Simulation summary

optB88-vdW//rev-vdW-DF2 gives the surface reaction MoI₃_ads → MoI₂_ads + I_ads on single-crystal Mo(321) (remark: the same calculation in rev-vdW-DF2 missed its lab check; a bond is so stretched that an adsorbate may be little more than its pieces) a barrier height from the adsorbed reactant to the transition state of 0.05 eV. r2SCAN+rVV10//rev-vdW-DF2 predicts that the reaction SiH2Br2* → SiH2Br* + Br* on Si-terminated hexagonal MoSi2(10-11) (remark: the same calculation in rev-vdW-DF2 missed its lab check; the saddle is mainly another motion than the bond's breaking; further bonds break past the saddle) has a barrier height from the adsorbed reactant to the transition state of 0.25 eV and an E_a,app (from the gas-phase reactant) of -0.24 eV. rev-vdW-DF2 predicts that the carbon-depositing step CHC* → CH* + C* on silicon-terminated NiSi₂(111) (remark: this method missed its lab check; the surface itself rearranges) has a barrier height from the adsorbed reactant to the transition state of 2.30 eV. rev-vdW-DF2 predicts that RhCl(CO)₂* → RhCl(CO)* + CO* on Rh(111) precovered with 3.0 Cl atoms/nm² (1.01 nm² cell) (remark: this method missed its lab check on clean surfaces' barriers) has a barrier height from the adsorbed reactant to the transition state of 0.12 eV, a reverse E_a relative to isolated adsorbed products of 0.62 eV, an E_a,app (from the gas-phase reactant) of -3.33 eV and an E_TS(covered) − E_TS(clean), both relative to the gas phase of -0.04 eV. optB88-vdW//rev-vdW-DF2 predicts that the reaction Mo(NH3)* → Mo* + NH3* on Mo/N-terminated β-Mo2N(001) (remark: the same calculation in rev-vdW-DF2 missed its lab check) has a barrier height from the adsorbed reactant to the transition state of 0.75 eV. r2SCAN+rVV10//rev-vdW-DF2 predicts that the reaction SiICH3* → CH3* + SiI* on Si-terminated PtSi(011) (axes b < a < c) (remark: the same calculation in rev-vdW-DF2 missed its lab check) has a barrier height from the adsorbed reactant to the transition state of 1.18 eV. optB88-vdW//rev-vdW-DF2 gives CH₂C(O)CHC(C)O(a) → CH₂C(O)CHCO(a) + C(a) on the ruthenium (0001) surface (remark: the same calculation in rev-vdW-DF2 missed its lab check) a barrier height from the adsorbed reactant to the transition state of 0.81 eV. r2SCAN+rVV10//rev-vdW-DF2 predicts that the reaction Al(Me-amd)Cl* → Al(Me-amd)* + Cl* on Al/Ni-terminated NiAl(110) (Me-amd: N,N'-dimethylacetamidinate) (remark: the same calculation in rev-vdW-DF2 missed its lab check) has a barrier height from the adsorbed reactant to the transition state of 0.53 eV. RPBE//rev-vdW-DF2 gives the reaction Al(CH3CH(CH2)CH3)Cl* → Al(CH3CH(CH2)CH3)* + Cl* on Al/Ir-terminated IrAl(110) a barrier height from the adsorbed reactant to the transition state of 0.25 eV. RPBE//rev-vdW-DF2 predicts that the reaction C2H5* → CH3* + CH2* on Al/Rh-terminated RhAl(110) has a barrier height from the adsorbed reactant to the transition state of 1.50 eV. rev-vdW-DF2 predicts that the reaction Al(CH3)3Cl* → Al(CH3)3* + Cl* on Cu(111) (remark: this method missed its lab check; only an estimate, as no saddle converged) has a barrier height from the adsorbed reactant to the transition state of 0.17 eV. optB88-vdW//rev-vdW-DF2 predicts that splitting of chemisorbed C₂H₅ into adsorbed C₂H₄ and a hydrogen adatom on Al-terminated Al₃Ti(110) (remark: the same calculation in rev-vdW-DF2 missed its lab check) has a barrier height from the adsorbed reactant to the transition state of 1.34 eV. RPBE//rev-vdW-DF2 predicts that CHOH* dissociation into CH* and OH* on Ir(111) has a barrier height from the adsorbed reactant to the transition state of 0.78 eV. optB88-vdW//rev-vdW-DF2 predicts that the reaction Al(CH3CH(CH2)CH3)(Me-amd)* → Al(CH3CH(CH2)CH3)* + Me-amd* on Al-terminated RuAl(100) (Me-amd: N,N'-dimethylacetamidinate) (remark: the same calculation in rev-vdW-DF2 missed its lab check) has a barrier height from the adsorbed reactant to the transition state of 0.76 eV. RPBE//rev-vdW-DF2 predicts that CHC(ads) → C2(ads) + H(ads) on Al-terminated θ-phase CuAl₂(001) (remark: the surface itself rearranges) has a barrier height from the adsorbed reactant to the transition state of 0.94 eV. optB88-vdW//rev-vdW-DF2 predicts that CpH(ads) → Cp(ads) + H(ads) on Si-terminated Mo₃Si(110) (remark: the same calculation in rev-vdW-DF2 missed its lab check) has a barrier height from the adsorbed reactant to the transition state of 0.73 eV and an E_a,app (from the gas-phase reactant) of -0.50 eV.